Calculated properties

At the DFT (PBEsol) level, La4SbTe3 in Cmmm (on the lattice of La4AsTe3) shows a mean density of states in a window of roughly ±0.2 eV centred on EF of 0.533 states/eV per atom. According to MACE-MPA-0 (machine-learned potential), Sr₈RuRhO₁₂ in R3̄ has a bulk modulus B0 of 93 GPa. According to DFT (r2SCAN), NiAg₂Mn₂O₆ in R3̄ (remark: not the ground state; doubtful) has a conduction-band effective mass of 1.34 m₀. At the EV93 level, RbGaBr6 in P1 shows a calculated minimum direct energy gap of 2.457 eV.